## ordered Zr0.5Ti0.5H (Pmmm), neutral titanium-site vacancy (V_Ti), supercell size: 32 atoms, reference: pure elements
DFT (PBE) results
remark: doubtful: it includes the strain energy of another functional's geometry
formation energy: 2.4 eV

## AlInO3 (R3m), (11-20) facet, slab thickness = 6.5 Å
HSE06@PBE results
electron affinity: 4.5 eV